At the PET-OMat-S (machine-learned potential) level, InCuSeS (space group Cc, #9) shows a modulus of rigidity (Hill average) of 22.79 GPa, a Hill-averaged Young's modulus of 60.50 GPa, a maximum phonon frequency at Γ (simulation cell) of 285.4 cm⁻¹, a mixing energy relative to CuInSe2 and CuInS2 in the I-42d structure of 2.136 meV atom⁻¹, a ν_H of 0.327 and a polycrystalline longitudinal sound velocity of 4.164 km s⁻¹. At the r²SCAN level, the (010) face of SrN6 (space group Fddd, #70) (5.7 Å thick film) shows an ionization potential of 6.01 eV. At the HSE06 level, the (11-20) face of BiAuPd4Mg2 (space group R-3m, #166) (11.3 Å thick film) shows a density of states within about 0.2 eV of the Fermi energy of 0.330 states/eV per atom. At the HISS level, the (100) surface of Sc3NiZn2 (space group Cmmm) (11.6 Å film) shows a vacuum work function of 3.66 eV. At the HSE06 level, Mo5Nb6Ge (space group Immm, #71) (remark: doubtful: it includes the strain energy of another functional's geometry) shows a ΔH_f of -0.20 eV/atom. According to HSE06, the (001) face of SnCdK2S4 (space group I-42m, #121) (16.8 Å thick film) has a calculated smallest valence-to-conduction band gap at the same k-point of 1.062 eV. At the r²SCAN level, InPdSr (space group P-62m, #189) shows a ΔH_f of -0.69 eV/atom. At the HSE06 level, tin-site nickel (Ni_Sn) in chalcopyrite SnZnAs2 (space group I-42d, #122) (1-in-8 replacement) (remark: doubtful: it includes the strain energy of another functional's geometry) shows an energy of substitution of 2.03 eV. According to MACE-MPA-0 (machine-learned potential), Sn3BiLa2O6Br3 (space group Cm, #8) has a mean atomic volume of 20.7 A^3/atom. According to PBEsol, the (11-20) face of Zn2CaBaGe2 (space group P-3m1, #164) (4.3 Å thick film) has a surface energy of 0.84 J/m². At the PBEsol level, a neutral Au-on-Ru antisite in Sc3Ru2Au (space group P4/mmm) (24-atom cell, from the pure elements) shows a formation energy of -0.36 eV. According to MS1, neutral antisite mercury on the cadmium sublattice (Hg_Cd) in HgCdSSe (space group Pmn21, #31) (supercell size: 32 atoms, reference: pure elements) (remark: doubtful: it includes the strain energy of another functional's geometry) has a formation energy of 0.87 eV.